Simulation summary

Formula; Symmetry; Theory; Size of the Cu NMR quadrupolar coupling CQ [MHz]; Highest ν_NQR(Cu) [MHz]
Pd2CuAu2 intermetallic; C2/m; r2SCAN; 6.16; 3.08